Calculated properties

## SiOCl2 [P-1, no. 2]
r²SCAN+rVV10 results
electron effective mass: 0.55 electron masses

## PtMn2Ba3O9 [R-3m, no. 166]
r²SCAN+U results
largest spin moment within a sphere: 2.60 μB

## LaPoCl [P4/nmm]
r²SCAN+rVV10 results
distance to the next valence band: 0.00 eV

## HgCu2GeSe2S2 [C2, no. 5]
DFT-r2SCAN results
quadrupole coupling size (Ge): 4.53 MHz
highest NQR line (Ge): 0.754 MHz
field gradient Vzz (Se): 25.9 ×10²¹ V/m²
field gradient's asymmetry (Se): 0.57
field gradient Vzz (S): 11.0 ×10²¹ V/m²
field gradient's asymmetry (S): 0.50

## FeCo2Ge [P4/mmm, no. 123]
DFT-r2SCAN results
elastic constant (C11): 351 GPa
elastic constant (C12): 94.9 GPa
elastic constant (C13): 152 GPa
elastic constant (C33): 285 GPa
elastic constant (C44): 130 GPa
elastic constant (C66): 69.8 GPa

## RuNi3Ca2Ge4 [P-4m2, no. 115]
DFT-r2SCAN results
permittivity at 633 nm (ε1): -7.0
permittivity at 633 nm (ε2): 16

## VSr3O6 [Cmc2_1, no. 36]
DFT-r2SCAN results
elastic constant (C44): 36.7 GPa
elastic constant (C55): 36.6 GPa
elastic constant (C66): 18.3 GPa

## SnIn5Y6 [Immm, no. 71]
DFT-r2SCAN results
mean Bader basin volume (Y): 18.6 Å³
mean Bader basin volume (In): 34.1 Å³
mean Bader basin volume (Sn): 36.8 Å³

## NiGeO3 [R-3, no. 148]
r²SCAN+U results
Neel temperature: 18 K
mean field temperature: 27 K
Curie Weiss temperature: 7.1 K
magnon bandwidth: 11 meV
fastest magnon speed: 1.8 km/s
slowest magnon speed: 1.1 km/s

## Ga5Ni13 [C2/m, no. 12]
DFT-r2SCAN results
electrons per atom (filled shells, Ni 3d): 8.9
band centre from the Fermi level (filled shells, Ni 3d): -1.86 eV
electrons per atom (filled shells, Ga 4s): 1.2
band centre from the Fermi level (filled shells, Ga 4s): -7.54 eV
electrons per atom (filled shells, Ga 4p): 2.5
band centre from the Fermi level (filled shells, Ga 4p): -4.33 eV

## RuZn2Si [P63/mmc]
DFT-r2SCAN results
mean Bader basin volume (Ru): 19.9 Å³
mean Bader basin volume (Zn): 13.1 Å³
mean Bader basin volume (Si): 12.4 Å³

## ordered Cs0.5K0.5FeS2 [C2, no. 5]
DFT-HSE06 results
calculated band gap: 2.48 eV

## GaCd2AgS4 [I-42m, no. 121]
DFT-r2SCAN results
quadrupole coupling size (Ga): 0.331 MHz
highest NQR line (Ga): 0.165 MHz
field gradient Vzz (S): 6.08 ×10²¹ V/m²
field gradient's asymmetry (S): 0.63
quadrupole coupling size (S): 10.2 MHz
highest NQR line (S): 5.42 MHz

## BaGe7P12 [R-3]
DFT-r2SCAN results
field gradient Vzz (Ba): -4.03 ×10²¹ V/m²
field gradient's asymmetry (Ba): 0.00
quadrupole coupling size (Ba): 23.0 MHz
highest NQR line (Ba): 11.5 MHz

## Ag2CoLa5 [Pbam, no. 55]
DFT-r2SCAN results
electrons per atom (filled shells, Ag 4d): 9.7
band centre from the Fermi level (filled shells, Ag 4d): -5.21 eV

## Nb2ZrCa3N6 [C2/m, no. 12]
DFT-r2SCAN results
mean Bader charge (Ca): 1.39 e
mean Bader charge (Zr): 2.22 e
mean Bader charge (Nb): 2.20 e
mean Bader charge (N): -1.80 e